Crystal, System, Functional, Remark, Binding energy Eb of the hafnium 4f7/2 level with respect to the vacuum level of the surface without adsorbates (calibrated to one measured line) [eV]
clean m-HfO₂(001), "surface Hf atom (bonded to 5 O, and to C of the adsorbate; 0.8 Å below the adsorbate-free surface's top heavy atom) beside intact adsorbed AlMe3, areal coverage of 0.95 per square nanometer", HSE06 ΔSCF on r²SCAN+rVV10 geometries, "its lab check passed, but had no case like this; the surface is metastable, as it has a lower form; its calibration, in a metal, may not carry over; at best metastable, as a reacted form is lower; less sure for a transition metal in a compound", 22.22